Computed values

Q: What does DFT (PBE) give for HfTe2 (P-3m1)?
A: The density of states within about 0.4 eV of the Fermi level is 0.268 states/eV per atom.

Task: estimate the DFT (PBE) result for a neutral Hf vacancy in HfZrC2 (Pmmn) (32-atom cell, from the pure elements) (remark: doubtful: it includes the strain energy of another functional's geometry).
Answer: defect formation energy 9.18 eV

Task: estimate the DFT (PBEsol) result for PbMgSSe (R3m).
Answer: elastic constant C13 46.40 GPa, elastic constant C33 104.0 GPa and elastic constant C44 41.68 GPa

Q: What does r2SCAN meta-GGA give for a neutral vacancy on the antimony sublattice (site 5 of 6) in Al2Ga3InSb6 (P3m1) (36-atom host supercell, chemical potentials taken from the elemental phases) (remark: doubtful)?
A: The defect formation energy is 3.79 eV.